First-principles data

r2SCAN, harmonic predicts that Ni3Sn-type La3Al [No. 194] (at: M) has a lowest zone-centre optical mode frequency calculated with r2SCAN (negative if imaginary) of 32 cm^-1, an ω_max(Γ) (r2SCAN, no LO-TO splitting) of 239 cm^-1, a r2SCAN frequency of the softest cell-doubling mode (imaginary shown as negative) of -30 cm^-1, a r2SCAN most negative phonon frequency (0 if no imaginary modes) of -30 cm^-1, a highest frequency in the r²SCAN phonon dispersion of 240 cm^-1 and a DFT-r2SCAN lowest phonon wavenumber at q = M (negative for an imaginary mode) of -30 cm^-1.